| formula | space group | functional | result |
|---|---|---|---|
| Cd3PI2Cl | Pm | r2SCAN+rVV10 | calculated least direct gap with spin-orbit coupling 1.58 eV |
| CsSeO2Cl | P21/m | r2SCAN | electron density of states mass 2.8 m_e; effective density of conduction states at 300 K 1.2e+20 per cm³; distance to the next conduction band 0.01 eV; hole mass 1.3 m_e; hole density of states mass 5.6 m_e; effective density of valence states at 300 K 3.3e+20 per cm³ |